Relaxed structures from a DFT study of an N vacancy near the interface of SiO2 on the polar faces of Al0.25Ga0.75N

They can include metastable forms and reference structures, such as a clean host or a free molecule. Learned potentials proposed many of the starting structures, and made any amorphous part.

A reaction's end (Al20Ga59H7N74O73Si33, charge +2), relaxed in r2SCAN:
266
Lattice="11.4786 0 0 -0.4415 11.4701 0 0.8757 -0.6175 24.9292" pbc="T T T"
N 2.349 8.832 0.412
N 8.557 7.265 0.525
N 4.667 11.086 0.607
N 9.416 4.216 0.666
N 3.345 5.719 0.748
N 0.209 6.445 0.693
N 1.94 0.445 0.844
N 7.26 1.969 0.827
N 1.083 3.416 0.849
N 10.811 9.614 0.828
N 7.837 10.418 0.829
N 10.422 1.185 0.905
N 4.198 2.729 0.901
N 6.334 5.086 0.937
Ga 4.137 9.303 1.193
Ga 3.789 0.882 1.337
Ga 1.954 7.046 1.278
Ga 10.406 7.76 1.252
Al 1.117 10.096 1.279
Ga 6.823 0.149 1.375
Ga 9.058 2.436 1.412
Ga 11.2 4.712 1.356
Ga 8.165 5.507 1.381
Ga 7.457 8.64 1.41
Al 9.556 10.92 1.442
Al 0.645 1.681 1.46
Ga 5.956 3.238 1.465
Ga 2.826 3.97 1.47
Al 4.983 6.245 1.493
N 10.332 7.763 3.214
N 4.163 9.251 3.194
N 1.159 10.018 3.187
N 6.822 0.141 3.303
N 3.776 0.898 3.285
N 0.675 1.674 3.315
N 9.021 2.447 3.342
N 11.216 4.718 3.288
N 8.105 5.502 3.307
N 5.041 6.28 3.334
N 2.018 7.041 3.251
N 7.214 8.534 3.282
N 9.495 10.834 3.304
N 5.958 3.268 3.372
N 2.859 4.028 3.377
Ga 1.997 0.363 3.899
Ga 0.211 6.51 3.903
Al 5.469 8.044 3.913
Al 2.427 8.791 3.891
Ga 10.841 9.546 3.886
Ga 4.62 11.063 3.931
Ga 10.375 1.164 3.952
Ga 7.254 1.932 3.982
Ga 4.18 2.692 3.972
Ga 1.075 3.459 3.974
Ga 9.455 4.234 3.975
Al 6.373 5.019 3.965
Al 3.287 5.782 3.957
Ga 8.593 7.268 3.958
Ga 7.717 10.353 3.961
N 1.982 0.373 5.828
N 6.369 5.009 5.837
N 3.272 5.789 5.834
N 5.463 8.068 5.799
N 2.451 8.771 5.806
N 10.823 9.548 5.82
N 10.362 1.147 5.872
N 7.232 1.879 5.903
N 4.163 2.684 5.893
N 1.037 3.475 5.89
N 9.489 4.245 5.899
N 0.229 6.483 5.858
N 8.573 7.289 5.88
N 7.669 10.351 5.891
N 4.642 11.04 5.881
Al 6.804 0.127 6.508
Ga 3.741 0.874 6.502
Ga 0.66 1.653 6.505
Ga 9.023 2.426 6.491
Ga 5.941 3.221 6.525
Ga 2.822 3.988 6.488
Al 11.231 4.729 6.49
Ga 5.051 6.283 6.539
Al 1.968 7.018 6.451
Ga 10.359 7.782 6.501
Ga 7.22 8.547 6.539
Al 4.181 9.291 6.479
Ga 1.105 10.066 6.484
Ga 9.484 10.816 6.482
Ga 8.125 5.496 6.554
N 1.965 6.99 8.337
N 6.797 0.136 8.393
N 3.71 0.914 8.443
N 0.69 1.603 8.435
N 9.015 2.408 8.398
N 2.847 3.946 8.41
N 11.225 4.698 8.363
N 10.325 7.8 8.434
N 4.216 9.26 8.38
N 1.109 10.123 8.437
N 9.483 10.793 8.405
N 5.904 3.254 8.461
N 8.075 5.471 8.49
N 5.097 6.274 8.515
N 7.175 8.509 8.485
Ga 2.418 8.784 8.949
Ga 10.35 1.127 9.01
Al 4.152 2.701 8.968
Ga 0.163 6.49 8.988
Ga 7.7 10.313 9.03
Al 1.998 0.396 9.086
Ga 7.244 1.934 9.056
Ga 1.068 3.416 9.072
Ga 9.458 4.191 9.05
Ga 3.306 5.714 9.062
Ga 8.56 7.267 9.135
Ga 10.823 9.566 9.118
Ga 4.595 11.071 9.056
Al 6.356 4.977 9.161
Al 5.457 8.036 9.178
N 4.116 2.75 10.794
N 10.333 1.138 10.905
N 0.193 6.507 10.909
N 2.395 8.705 10.872
N 7.729 10.31 10.938
N 2.026 0.414 11.029
N 7.281 1.934 11.001
N 1.022 3.329 11.009
N 9.464 4.121 10.952
N 3.233 5.742 11.036
N 4.559 11.043 11.031
N 6.344 4.949 11.111
N 8.576 7.258 11.067
N 10.865 9.598 11.107
Al 1.912 6.977 11.239
N 5.374 8.095 11.161
Ga 6.821 0.127 11.538
Ga 3.839 1.029 11.563
Al 0.583 1.558 11.599
Al 9.049 2.388 11.585
Ga 5.843 3.099 11.597
Ga 11.226 4.689 11.56
Ga 1.216 10.074 11.628
Ga 9.467 10.849 11.576
Ga 2.78 3.911 11.673
Ga 8.186 5.422 11.682
Ga 7.251 8.551 11.695
Al 3.976 9.355 11.67
Ga 5.004 6.228 11.822
Ga 10.365 7.76 11.784
O 5.042 1.927 13.029
O 2.632 9.773 13.115
O 11.732 0.965 13.213
H 2.83 3.797 13.188
O 6.953 -0.076 13.305
O 9.32 2.133 13.274
O 11.372 5.126 13.307
H 10.566 7.867 13.299
O 8.669 5.228 13.402
O 7.563 8.902 13.46
O 4.991 6.003 13.642
O 9.107 11.032 13.731
Si 10.306 1.08 13.98
Si 7.524 10.397 14.038
Si 10.056 5.212 14.22
O 3.218 7.646 14.539
Si 5.153 2.213 14.647
Si 2.963 9.231 14.664
O 6.33 3.353 14.771
Si 4.098 6.325 14.944
O 4.385 9.956 14.87
O 3.675 2.659 15.134
O 2.963 5.189 15.223
O 10.045 6.528 15.204
O 10.104 3.98 15.262
O 10.595 1.429 15.529
O 5.549 0.945 15.554
O 6.926 10.445 15.55
O 1.1 3.215 15.692
Si 2.641 3.709 15.799
O 1.841 9.462 15.808
Si 5.364 10.844 15.804
O 7.685 5.546 15.898
Si 11.019 2.929 16.043
Si 7.055 4.032 16.065
O 4.965 6.573 16.337
Si 8.877 6.622 16.297
O 8.539 8.212 16.537
O 10.838 9.579 16.628
O 8.063 2.971 16.759
O 5.843 4.242 17.131
Si 0.885 9.281 17.123
Si 9.389 9.338 17.345
O 4.897 10.442 17.29
O 2.931 3.743 17.369
O 10.557 3.027 17.61
O 8.541 10.698 17.643
Si 5.508 5.738 17.653
O 9.388 6.127 17.763
O 0.967 7.81 17.857
Si 8.998 2.922 18.09
O 1.361 10.386 18.228
O 6.833 6.235 18.506
Si 3.064 4.563 18.726
O 4.31 5.602 18.73
O 9.793 8.849 18.847
Si 4.861 10.938 18.813
O 4.373 0.807 18.931
O 8.799 1.546 18.9
Si 8.341 5.728 18.927
Si 8.384 -0.005 18.961
O 1.747 5.463 18.993
O 8.487 4.113 19.1
O 6.801 -0.093 19.181
Si 1.281 6.991 19.242
Si 1.598 -0.465 19.716
O 4.364 9.667 19.713
O 1.964 1.109 19.794
O 3.341 3.358 19.771
Si 3.45 1.754 19.884
O 2.481 7.783 19.981
Si 9.863 9.786 20.174
O 11.117 10.791 20.189
O 8.804 6.422 20.32
O 11.483 6.822 20.26
O 8.568 10.732 20.275
Si 3.198 9.059 20.66
O 2.106 10.254 20.802
Si 10.1 7.078 21.038
O 4.153 1.64 21.338
O 9.95 8.666 21.323
O 5.165 10.883 22.055
O 3.619 8.553 22.172
Si 5.126 0.904 22.331
O 10.029 6.45 22.584
O 6.516 1.684 22.681
Ga 7.078 3.323 22.924
O 11.442 4.331 23.253
O 1.563 7.282 23.263
O 10.233 1.926 23.379
O 8.68 3.96 23.36
O 2.829 4.592 23.388
O 6.086 8.611 23.395
O 8.174 -0.522 23.543
O 1.614 0.901 23.476
O 5.507 3.983 23.499
O 4.767 6.435 23.454
Si 2.703 8.373 23.503
O 7.439 6.264 23.583
O 8.699 8.407 23.577
O 2.068 9.877 23.647
Ga 6.002 10.385 23.569
O 10.347 10.403 23.569
O 4.196 0.678 23.695
Ga 1.259 5.527 23.671
Si 8.986 6.854 23.732
Si 10.21 3.468 23.785
Ga 11.352 0.622 23.856
Si 4.285 4.943 23.901
Si 6.122 7.163 23.907
Si 2.776 -0.039 24.016
Si 8.879 9.94 23.973
H 8.162 1.275 24.734
H 11.627 9.075 24.736
H 5.055 2.148 24.814
H 2.006 2.79 24.753
H 7.22 4.565 24.857

A reaction's end (Al20Ga59H7N74O73Si33, charge +2), relaxed in r2SCAN:
266
Lattice="11.4786 0 0 -0.4415 11.4701 0 0.8757 -0.6175 24.9292" pbc="T T T"
N 2.318 8.837 0.41
N 8.492 7.202 0.495
N 4.672 11.063 0.565
N 9.413 4.172 0.662
N 6.266 4.861 0.724
N 3.301 5.695 0.694
N 0.181 6.441 0.671
N 1.896 0.407 0.833
N 7.26 1.895 0.847
N 1.041 3.389 0.818
N 10.786 9.569 0.828
N 7.839 10.366 0.822
N 10.397 1.144 0.892
N 4.156 2.684 0.931
Ga 10.356 7.715 1.244
Ga 4.14 9.277 1.156
Ga 3.749 0.841 1.311
Ga 11.168 4.698 1.332
Ga 8.048 5.4 1.269
Ga 1.931 7.023 1.265
Al 1.08 10.07 1.292
Ga 6.832 0.095 1.381
Al 0.612 1.654 1.443
Ga 9.046 2.402 1.401
Ga 2.778 3.929 1.425
Al 4.976 5.936 1.441
Ga 7.458 8.594 1.387
Al 9.545 10.886 1.44
Ga 5.937 3.124 1.501
N 4.148 9.201 3.147
N 8.056 5.447 3.236
N 1.995 7.006 3.233
N 10.298 7.723 3.202
N 1.131 9.98 3.187
N 6.804 0.086 3.3
N 3.752 0.842 3.265
N 0.652 1.641 3.301
N 9.001 2.404 3.335
N 2.832 3.989 3.343
N 11.193 4.689 3.267
N 5.029 6.205 3.263
N 7.186 8.486 3.25
N 9.474 10.796 3.3
N 5.933 3.199 3.4
Ga 1.971 0.327 3.888
Ga 10.355 1.128 3.945
Ga 9.423 4.203 3.936
Al 6.358 4.957 3.946
Al 3.262 5.737 3.925
Ga 0.185 6.475 3.887
Ga 8.556 7.202 3.919
Al 5.447 7.982 3.862
Al 2.409 8.753 3.869
Ga 10.812 9.504 3.88
Ga 4.6 11.015 3.916
Ga 7.242 1.877 3.985
Ga 4.145 2.643 3.956
Ga 1.048 3.429 3.954
Ga 7.699 10.299 3.952
N 1.961 0.34 5.817
N 6.348 4.971 5.819
N 3.254 5.754 5.805
N 0.209 6.452 5.842
N 8.548 7.246 5.847
N 5.439 8.024 5.757
N 2.435 8.738 5.784
N 10.802 9.512 5.811
N 10.343 1.113 5.864
N 7.215 1.837 5.903
N 4.136 2.646 5.879
N 1.016 3.444 5.872
N 9.465 4.215 5.869
N 7.65 10.309 5.879
N 4.623 11 5.866
Al 1.951 6.986 6.429
Al 6.786 0.087 6.499
Ga 3.721 0.836 6.491
Ga 0.641 1.622 6.492
Ga 9.006 2.397 6.477
Ga 5.918 3.183 6.508
Ga 2.801 3.955 6.472
Al 11.207 4.697 6.469
Ga 8.104 5.46 6.537
Ga 5.032 6.246 6.519
Ga 10.332 7.746 6.48
Ga 7.197 8.504 6.513
Al 4.165 9.251 6.459
Ga 1.086 10.03 6.469
Ga 9.463 10.782 6.472
N 11.205 4.67 8.344
N 1.95 6.964 8.317
N 6.78 0.106 8.383
N 3.694 0.885 8.433
N 0.673 1.577 8.423
N 8.999 2.384 8.385
N 5.885 3.226 8.447
N 2.83 3.92 8.394
N 10.302 7.772 8.414
N 4.2 9.231 8.363
N 1.093 10.094 8.423
N 9.464 10.767 8.394
N 8.057 5.444 8.475
N 5.08 6.247 8.496
N 7.155 8.481 8.463
Ga 2.402 8.757 8.938
Ga 10.332 1.102 8.997
Ga 7.228 1.908 9.043
Al 4.135 2.675 8.957
Ga 9.44 4.166 9.039
Ga 3.289 5.689 9.047
Ga 0.144 6.465 8.964
Ga 7.682 10.283 9.02
Ga 4.58 11.042 9.046
Al 1.981 0.369 9.071
Ga 1.051 3.392 9.058
Al 6.339 4.951 9.149
Ga 8.539 7.241 9.121
Ga 10.805 9.539 9.102
Al 5.442 8.009 9.164
N 4.101 2.73 10.786
N 10.319 1.119 10.893
N 9.45 4.104 10.943
N 0.175 6.49 10.883
N 2.38 8.686 10.867
N 7.714 10.29 10.93
N 2.012 0.393 11.013
N 7.269 1.915 10.986
N 1.009 3.31 10.997
N 3.219 5.724 11.021
N 4.548 11.025 11.025
N 6.33 4.932 11.101
N 8.557 7.243 11.053
N 5.361 8.08 11.147
N 10.851 9.581 11.092
Al 1.894 6.955 11.225
Ga 6.811 0.11 11.533
Ga 3.825 1.009 11.543
Ga 11.214 4.673 11.544
Al 0.568 1.538 11.584
Al 9.037 2.369 11.574
Ga 5.832 3.083 11.592
Ga 1.202 10.056 11.614
Ga 9.453 10.831 11.567
Ga 2.766 3.894 11.666
Ga 8.175 5.408 11.675
Ga 7.237 8.537 11.697
Al 3.962 9.338 11.667
Ga 4.99 6.216 11.809
Ga 10.35 7.742 11.763
O 5.059 1.956 13.034
O 2.647 9.771 13.113
O 11.723 0.945 13.197
H 2.818 3.803 13.184
O 6.948 -0.077 13.302
O 9.317 2.125 13.263
O 11.388 5.144 13.281
H 10.551 7.857 13.277
O 8.689 5.256 13.391
O 7.541 8.902 13.464
O 4.981 6.038 13.632
O 9.097 11.027 13.74
Si 10.303 1.075 13.975
Si 7.511 10.397 14.047
Si 10.078 5.235 14.205
Si 5.186 2.262 14.648
O 3.233 7.69 14.584
Si 2.983 9.276 14.68
O 6.36 3.408 14.763
O 4.39 10.021 14.891
Si 4.113 6.361 14.952
O 3.713 2.704 15.149
O 10.133 3.994 15.232
O 2.98 5.224 15.239
O 10.085 6.549 15.193
O 10.615 1.447 15.514
O 5.598 1.003 15.562
O 6.921 10.462 15.566
O 1.132 3.231 15.679
Si 2.666 3.741 15.813
O 1.884 9.542 15.839
Si 5.37 10.9 15.831
O 7.726 5.595 15.898
Si 11.048 2.949 16.021
Si 7.09 4.08 16.059
O 5.003 6.61 16.328
Si 8.924 6.671 16.291
O 8.614 8.27 16.523
O 8.099 3.016 16.744
O 10.899 9.663 16.656
O 5.88 4.285 17.128
Si 0.943 9.388 17.165
O 4.873 10.542 17.324
O 2.937 3.778 17.388
Si 9.447 9.396 17.352
O 10.595 3.065 17.588
Si 5.542 5.78 17.649
O 8.588 10.748 17.638
O 9.428 6.194 17.762
O 1.037 7.925 17.915
Si 9.036 2.976 18.075
O 1.411 10.513 18.266
O 6.866 6.287 18.496
Si 3.088 4.613 18.735
O 4.333 5.655 18.713
Si 5.345 -0.452 18.858
O 8.843 1.6 18.884
Si 8.375 5.781 18.921
O 9.851 8.917 18.859
Si 8.438 0.052 18.954
O 1.772 5.526 18.992
O 4.436 0.881 19.066
O 8.537 4.171 19.073
O 6.86 -0.06 19.171
Si 1.32 7.049 19.268
Si 1.646 -0.372 19.773
O 3.363 3.438 19.807
O 4.423 9.729 19.767
O 2.07 1.174 19.978
Si 3.553 1.857 20.032
O 2.547 7.797 20.034
Si 9.908 9.853 20.188
O 11.161 10.865 20.224
O 8.836 6.492 20.305
O 11.521 6.902 20.285
O 8.616 10.799 20.275
Si 3.221 9.114 20.645
O 2.12 10.267 20.836
Si 10.12 7.142 21.041
O 9.96 8.729 21.34
O 4.345 1.877 21.448
O 5.777 -0.296 22.087
O 3.691 8.644 22.203
Si 5.233 1.149 22.54
H 5.045 8.629 22.516
O 10.041 6.506 22.583
O 5.972 8.657 23.033
O 5.379 4.195 23.208
O 11.466 4.301 23.241
O 1.564 7.312 23.195
O 6.449 1.9 23.33
O 2.765 4.704 23.316
O 10.189 1.924 23.375
O 8.771 4.134 23.373
O 8.25 -0.551 23.522
O 1.558 0.882 23.465
O 7.331 6.291 23.539
Si 2.683 8.381 23.538
Ga 1.194 5.569 23.641
O 4.672 6.618 23.552
O 8.567 8.354 23.585
O 2.036 9.87 23.611
O 10.377 10.331 23.584
Ga 6.066 10.507 23.575
O 4.139 0.665 23.711
Ga 7.031 3.663 23.689
Si 8.919 6.776 23.7
Ga 11.293 0.6 23.839
Si 10.207 3.476 23.771
Si 4.214 5.053 23.822
Si 6.097 7.281 23.932
Si 2.727 -0.048 24.003
Si 8.905 9.871 23.972
H 1.947 2.758 24.722
H 11.606 9.044 24.736
H 8.112 1.251 24.752
H 5.114 2.1 24.846

A reaction's end (Al20Ga59H7N74O73Si33, charge +2), relaxed in r2SCAN:
266
Lattice="11.4786 0 0 -0.4415 11.4701 0 0.8757 -0.6175 24.9292" pbc="T T T"
N 2.278 8.852 0.42
N 8.461 7.19 0.464
H 5.374 7.311 0.565
N 9.386 4.176 0.662
N 6.254 4.805 0.712
N 3.241 5.683 0.683
N 0.165 6.441 0.662
N 4.581 11.253 0.681
N 1.85 0.432 0.841
N 0.994 3.393 0.826
N 10.731 9.574 0.814
N 7.798 10.372 0.815
N 10.362 1.156 0.894
N 7.242 1.886 0.854
N 4.104 2.749 0.945
Ga 10.353 7.709 1.231
Ga 3.944 9.53 1.159
Ga 11.133 4.706 1.331
Ga 8.011 5.389 1.26
Ga 1.913 7.032 1.262
Al 1.017 10.091 1.272
Ga 6.798 0.111 1.413
Ga 3.661 0.949 1.372
Ga 9.015 2.412 1.403
Ga 2.713 3.958 1.444
Al 4.943 5.871 1.413
Ga 7.588 8.611 1.421
Al 9.506 10.906 1.429
Al 0.566 1.666 1.453
Ga 5.91 3.102 1.506
N 4.124 9.217 3.109
N 8.027 5.449 3.232
N 4.998 6.194 3.242
N 1.969 7.014 3.231
N 10.269 7.727 3.192
N 7.17 8.486 3.239
N 1.099 9.991 3.175
N 6.783 0.093 3.326
N 3.704 0.87 3.31
N 0.616 1.65 3.31
N 8.971 2.41 3.34
N 11.164 4.697 3.269
N 9.442 10.799 3.293
N 5.902 3.196 3.406
N 2.793 4.001 3.359
Al 5.418 7.977 3.828
Ga 1.929 0.336 3.905
Ga 10.321 1.133 3.948
Ga 9.396 4.208 3.938
Al 6.327 4.958 3.942
Al 3.239 5.746 3.926
Ga 0.161 6.48 3.886
Ga 8.534 7.193 3.925
Al 2.377 8.761 3.858
Ga 10.783 9.509 3.875
Ga 4.571 11.037 3.922
Ga 7.217 1.888 3.999
Ga 4.112 2.665 3.982
Ga 1.014 3.437 3.965
Ga 7.673 10.305 3.965
N 5.417 8.03 5.732
N 1.934 0.343 5.83
N 6.327 4.976 5.817
N 3.236 5.761 5.806
N 0.189 6.458 5.84
N 8.528 7.248 5.848
N 2.416 8.745 5.773
N 10.781 9.515 5.806
N 10.32 1.115 5.867
N 7.194 1.843 5.914
N 4.115 2.657 5.899
N 0.994 3.448 5.882
N 9.445 4.219 5.871
N 7.63 10.31 5.886
N 4.6 11.006 5.869
Al 1.933 6.992 6.427
Al 6.766 0.091 6.504
Ga 3.698 0.843 6.497
Ga 0.617 1.626 6.5
Ga 8.987 2.401 6.483
Ga 5.899 3.191 6.519
Ga 2.779 3.965 6.482
Al 11.186 4.703 6.472
Ga 8.083 5.461 6.54
Ga 5.013 6.253 6.515
Ga 10.313 7.75 6.481
Ga 7.173 8.505 6.51
Al 4.146 9.254 6.454
Ga 1.066 10.032 6.472
Ga 9.445 10.784 6.477
N 11.192 4.674 8.346
N 1.938 6.968 8.314
N 6.767 0.108 8.387
N 3.682 0.887 8.438
N 0.66 1.579 8.428
N 8.988 2.387 8.389
N 2.818 3.924 8.403
N 10.289 7.775 8.413
N 4.187 9.232 8.359
N 1.08 10.094 8.424
N 9.452 10.768 8.396
N 5.874 3.229 8.455
N 8.044 5.446 8.476
N 5.068 6.25 8.496
N 7.14 8.481 8.46
Ga 2.391 8.758 8.941
Ga 10.32 1.103 9.003
Ga 7.218 1.91 9.049
Al 4.124 2.678 8.965
Ga 9.428 4.169 9.042
Ga 0.134 6.469 8.964
Ga 7.67 10.284 9.02
Ga 4.568 11.043 9.05
Al 1.97 0.37 9.072
Ga 1.039 3.396 9.061
Ga 3.277 5.693 9.052
Ga 8.527 7.242 9.121
Ga 10.793 9.541 9.104
Al 6.329 4.954 9.154
Al 5.429 8.011 9.166
N 4.098 2.729 10.795
N 10.316 1.118 10.897
N 9.446 4.103 10.944
N 0.169 6.492 10.88
N 2.375 8.686 10.869
N 7.71 10.289 10.928
N 2.01 0.391 11.013
N 7.267 1.915 10.991
N 1.007 3.311 10.996
N 3.213 5.726 11.03
N 4.545 11.024 11.028
N 6.33 4.932 11.105
N 8.551 7.242 11.052
N 5.356 8.079 11.149
N 10.845 9.581 11.092
Al 1.886 6.956 11.235
Ga 6.808 0.11 11.537
Ga 3.824 1.007 11.549
Ga 11.211 4.673 11.54
Al 0.568 1.541 11.581
Al 9.035 2.369 11.58
Ga 5.831 3.082 11.601
Ga 1.197 10.056 11.61
Ga 9.448 10.832 11.573
Ga 2.762 3.893 11.674
Ga 8.175 5.408 11.682
Ga 7.232 8.537 11.695
Al 3.957 9.337 11.677
Ga 4.99 6.214 11.815
Ga 10.343 7.742 11.762
O 5.074 1.951 13.042
O 2.679 9.759 13.12
O 11.738 0.955 13.196
H 2.814 3.783 13.191
O 6.968 -0.078 13.303
O 9.327 2.127 13.268
O 11.418 5.14 13.273
H 10.551 7.856 13.275
O 8.72 5.255 13.389
O 7.563 8.901 13.456
O 5.01 6.013 13.634
O 9.12 11.028 13.724
Si 10.32 1.08 13.975
Si 7.537 10.395 14.042
Si 10.111 5.23 14.203
O 3.28 7.676 14.58
Si 5.219 2.247 14.658
Si 3.029 9.262 14.685
O 6.401 3.386 14.768
O 4.436 10.006 14.892
Si 4.152 6.346 14.96
O 3.75 2.699 15.162
O 10.173 3.987 15.228
O 10.126 6.542 15.188
O 3.016 5.216 15.255
O 10.64 1.443 15.514
O 5.623 0.985 15.572
O 6.968 10.462 15.564
O 1.17 3.222 15.69
Si 2.703 3.733 15.831
O 1.938 9.524 15.85
Si 5.414 10.883 15.838
O 7.774 5.579 15.898
Si 11.085 2.942 16.023
Si 7.136 4.063 16.06
O 5.053 6.597 16.328
Si 8.971 6.657 16.294
O 8.666 8.256 16.533
O 8.143 3 16.748
O 10.964 9.632 16.672
O 5.928 4.273 17.129
Si 1.011 9.365 17.186
O 4.949 10.495 17.331
O 2.977 3.769 17.405
Si 9.507 9.377 17.362
O 10.636 3.057 17.589
Si 5.6 5.771 17.65
O 8.645 10.729 17.646
O 9.485 6.17 17.757
O 1.125 7.907 17.942
Si 9.079 2.961 18.081
O 1.481 10.497 18.274
O 6.928 6.279 18.492
O 4.401 5.641 18.721
Si 3.162 4.594 18.756
O 8.891 1.584 18.887
Si 8.434 5.768 18.92
O 9.912 8.9 18.869
Si 4.967 10.98 18.864
Si 8.496 0.032 18.965
O 4.495 0.849 19.02
O 1.857 5.512 19.037
O 8.583 4.158 19.078
O 6.92 -0.087 19.194
Si 1.418 7.043 19.304
Si 1.728 -0.392 19.784
O 3.465 3.41 19.812
O 4.491 9.712 19.793
O 2.146 1.159 19.973
Si 3.638 1.82 20.009
O 2.63 7.793 20.082
Si 9.985 9.843 20.193
O 11.237 10.853 20.227
O 8.905 6.488 20.297
O 11.601 6.88 20.296
O 8.691 10.788 20.284
Si 3.316 9.103 20.724
O 2.2 10.264 20.854
Si 10.195 7.131 21.032
O 10.051 8.716 21.34
O 4.461 1.795 21.407
O 5.719 -0.442 22.195
O 3.735 8.661 22.276
Si 5.254 1.06 22.563
O 10.102 6.484 22.573
O 1.575 7.31 23.215
O 6.478 1.818 23.328
O 5.354 4.104 23.27
O 11.453 4.281 23.252
O 2.715 4.639 23.295
O 10.144 1.921 23.377
O 8.748 4.12 23.362
O 7.373 6.288 23.354
O 1.524 0.895 23.461
O 4.648 6.523 23.468
Si 2.689 8.405 23.514
O 8.629 8.351 23.526
O 7.692 10.85 23.53
Ga 1.175 5.567 23.623
Si 8.946 6.782 23.645
O 1.998 9.881 23.645
O 10.312 10.368 23.577
O 4.095 0.707 23.713
Ga 7.031 3.57 23.689
Ga 5.959 10.387 23.71
Ga 11.263 0.615 23.836
Si 10.183 3.471 23.77
Si 4.16 4.973 23.812
Si 6.079 7.023 23.929
Si 2.695 -0.029 24.002
Si 8.851 9.869 23.955
O 6.009 8.56 24.316
H 1.908 2.763 24.73
H 11.557 9.045 24.721
H 8.074 1.223 24.759
H 5.034 2.134 24.858
